Calculated properties

gaseous PF2Cl⁺, doublet, cation of: chlorodifluorophosphine by ωB97X-D3(BJ) => ZPE 0.228 eV
gaseous SiMe(NH2)3⁺, doublet, cation of: triamino(methyl)silane by ωB97X-D3(BJ) => ZPE 3.139 eV
gaseous SnMe(SiH3), name: methyl(silyl)tin by ωB97X-D3(BJ) => ZPE 1.614 eV
gaseous BaCl2, name: barium dichloride by ωB97X-D3(BJ) => ZPE 0.039 eV
gaseous Ni(CO)3⁺, doublet, cation of: tricarbonylnickel by ωB97X-D3(BJ) => ZPE 0.619 eV, min. harmonic vib. freq. 52 cm⁻¹, highest harmonic vibrational frequency 2337 cm⁻¹
gaseous SiHEt2⁻, singlet, anion of: diethylhydridosilicon by ωB97X-D3(BJ) => ZPE 3.739 eV
gaseous TaF4(OiPr)⁺, doublet, cation of: tetrafluoro(isopropoxo)tantalum by ωB97X-D3(BJ) => ZPE 2.863 eV
gaseous HfI(NMe2)2, name: bis(dimethylamido)iodohafnium by ωB97X-D3(BJ) => ZPE 4.469 eV
gaseous AlMe(NEt2), name: (diethylamido)(methyl)aluminium by ωB97X-D3(BJ) => ZPE 4.777 eV
gaseous Ag(N2)⁻, singlet, anion of: (dinitrogen)silver by ωB97X-D3(BJ) => ZPE 0.160 eV
gaseous Ru(allyl)2(cod)⁺, doublet, cation of: bis(allyl)(1,5-cyclooctadiene)ruthenium by ωB97X-D3(BJ) => ZPE 9.015 eV
gaseous tBuCl, name: tert-butyl chloride by ωB97X-D3(BJ) => ZPE 3.356 eV
gaseous Ti(SH)3⁺, singlet, cation of: tris(sulfanyl)titanium by ωB97X-D3(BJ) => ZPE 0.742 eV, min. harmonic vib. freq. 45 cm⁻¹, highest harmonic vibrational frequency 2670 cm⁻¹
gaseous P(NMe2)2⁻, singlet, anion of: bis(dimethylamido)phosphorus by ωB97X-D3(BJ) => ZPE 4.452 eV
gaseous AlCl(AsH3), name: (arsine)chloroaluminium by ωB97X-D3(BJ) => ZPE 0.681 eV, min. harmonic vib. freq. 67 cm⁻¹, highest harmonic vibrational frequency 2309 cm⁻¹
gaseous W(CO)2(NO)⁻, singlet, anion of: dicarbonyl(nitrosyl)tungsten by ωB97X-D3(BJ) (remark: a ground state's spin is unsure) => ZPE 0.612 eV, min. harmonic vib. freq. 42 cm⁻¹, highest harmonic vibrational frequency 1935 cm⁻¹
gaseous ZnEt⁺, singlet, cation of: ethylzinc by ωB97X-D3(BJ) => ZPE 1.765 eV, min. harmonic vib. freq. 226 cm⁻¹, highest harmonic vibrational frequency 3190 cm⁻¹
gaseous Al(iPr)⁺, doublet, cation of: isopropylaluminium by ωB97X-D3(BJ) => ZPE 2.499 eV
gaseous SnCl2(NH2)2, name: diamidodichlorotin by ωB97X-D3(BJ) => ZPE 1.463 eV
gaseous InFCl, name: chlorofluoroindium by ωB97X-D3(BJ) => ZPE 0.064 eV
gaseous MoF⁺, quintet, cation of: molybdenum monofluoride by ωB97X-D3(BJ) => ZPE 0.046 eV, harmonic vibrational frequency 744 cm⁻¹
gaseous Al(tBu), name: (tert-butyl)aluminium by ωB97X-D3(BJ) => ZPE 3.264 eV
gaseous SiMe2(iBu), name: isobutyldimethylsilicon by ωB97X-D3(BJ) => ZPE 5.349 eV
gaseous WO2Et2, name: diethyldioxotungsten by ωB97X-D3(BJ) => ZPE 3.702 eV